Computed values

HSE06 predicts that BaSrPbV₂O₈ (R3m) has a volume per atom of 15.2 A^3/atom.
rVV10 gives a tantalum-for-niobium substitution (Ta(Nb)) in 2H-NbSe₂ (substitution level 1/8) an electronic density of states near the Fermi level (within about 0.4 eV) of 0.734 states/eV per atom.
HSE06 predicts that the (100) face of SrZnOTe (Cmc2₁) (6.4 Å thick) has a conduction band minimum below the vacuum level of 2.25 eV.
PET-OMat-S (machine-learned potential) predicts that Pt₂Ni₃B₂ (C2/m) has a Hill shear modulus of 58.27 GPa, a Young's modulus E in the Hill approximation of 160.8 GPa, a Voigt-Reuss-Hill Poisson ratio ν_VRH of 0.380, a polycrystalline P-wave velocity of 4.798 km/s, a polycrystalline shear wave velocity of 2.114 km/s and a Debye temperature derived from elastic moduli of 322.5 K.
PBEsol predicts that Hf₂CuZn₆ (P3̄m1) has an electronic density of states near the Fermi level (within about 0.2 eV) of 0.607 states/eV per atom.
r2SCAN gives InGa2Al2P3Sb2 (C2) a hole eff. mass (directional harmonic avg.) of 0.214 m₀ and a mixing enthalpy with respect to Imm2 In₃Al₂P₃Sb₂ and Imm2 Ga₃Al₂P₃Sb₂ of 3.607 meV per atom.
MACE-MPA-0 (machine-learned potential) predicts that Zr₄TiMn₇V₄ (I4mm) has a polycrystalline shear wave velocity of 2.354 km/s and a Debye temperature derived from elastic moduli of 324.1 K.
r2SCAN predicts that an antimony-for-cadmium substitution (Sb(Cd)) (site 1 of 2) in Cd₂Zn₅Te₇ (R3m) (substitution level 1/6) (remark: doubtful: the moment doesn't fit the electron count, so bands are partly filled on this k-mesh) has a total spin magnetic moment of the cell of 0.556 μB and a largest atomic spin magnetic moment of 0.193 μB.
optB86b-vdW gives Na₂BiSbTe₄ (P2/m) a theoretical largest gap near E_F of 0.840 eV and a theoretical energy gap between occupied and unoccupied states of 0.840 eV.
LDA predicts that an iridium-for-platinum substitution (Ir(Pt)) in WPt₂ (Immm) (substitution level 1/18) has an electronic density of states near the Fermi level (within about 0.4 eV) of 0.523 states/eV per atom.
PBEsol gives a neutral vacant germanium site (Va(Ge)) (site 2 of 6) in Ge₂SiC (Pm) (24-atom supercell, elemental reference states) an E_f of 0.42 eV.
PBEsol predicts that a neutral In vacancy (12-fold site) in CaPt2In7 (I4/mmm) (30-atom cell) has an electronic density of states near the Fermi level (within about 0.4 eV) of 0.426 states/eV per atom.
r2SCAN gives La₃NOS₂ (C2/m) a volume per atom of 23.1 A^3/atom.
HSE06 predicts that the (110) surface of CuAsO4 (I41md) (4.5 Å film) has a theoretical lowest direct band-gap energy E_dir of 2.352 eV.
PBEsol predicts that a neutral vacant molybdenum site (Va(Mo)) in Nb₄MoSi₃ (C2/c) (simulation box of 32 atoms) has an electronic density of states near the Fermi level (within about 0.4 eV) of 0.610 states/eV per atom.
PBEsol gives neutral zinc on the gallium site (Zn(Ga)) (10-fold site) in Zn₇Ga₃ (P1̄) (simulation box of 30 atoms) an electronic density of states near the Fermi level (within about 0.4 eV) of 0.269 states/eV per atom.
LDA predicts that the (101̄0) face of CaTaN₂ (R3̄m) (9.1 Å thick) has an electronic density of states near the Fermi level (within about 0.2 eV) of 0.442 states/eV per atom.
r2SCAN+rVV10 gives a neutral vacant titanium site (Va(Ti)) in Cr₂TiHf₂N₅ (R3̄m) (simulation box of 40 atoms) an electronic density of states near the Fermi level (within about 0.4 eV) of 0.244 states/eV per atom, a spin polarization near the Fermi level of -11.56 % and a largest atomic spin magnetic moment of 2.482 μB.
PBEsol gives the (001) surface of TaNb2Ge6 (C222) (6.7 Å film) a work function of 4.23 eV.
r2SCAN+rVV10 gives Y₂Rh₂Zn (C2/c) a volume per atom of 19.6 A^3/atom.
HSEsol gives an aluminum-for-vanadium substitution (Al(V)) in MgV₂P₂O₁₀ (C2/m) (substitution level 1/6) a theoretical energy gap between occupied and unoccupied states of 2.231 eV, a total spin magnetic moment of the cell of 4 μB and a largest atomic spin magnetic moment of 0.786 μB.
HSE06 predicts that a carbon-for-oxygen substitution (C(O)) (6-fold site) in tetragonal SrHfO₃ (I4/mcm) (substitution level 1/18) has a theoretical energy gap between occupied and unoccupied states of 1.818 eV, a total spin magnetic moment of the cell of 2 μB and a largest atomic spin magnetic moment of 1.145 μB.
PBEsol gives a molybdenum-for-iron substitution (Mo(Fe)) (next to 4 Fe and 8 Ni) in Fe₅Pt₂PdNi₂ (P4mm) (Mo doping level: 20%) an electronic density of states near the Fermi level (within about 0.4 eV) of 0.883 states/eV per atom, a spin polarization near the Fermi level of -29.50 %, a total spin magnetic moment of the cell of 12.82 μB and a largest atomic spin magnetic moment of 2.831 μB.
r2SCAN predicts that the (112̄0) face of Ta₂V₂CN₃ (P3m1) (4.7 Å thick) has a mean nearest-neighbour distance of 1.932 Å, a height difference between the highest and lowest nuclei in the film of 3.331 Å and a smallest interatomic separation of 1.839 Å.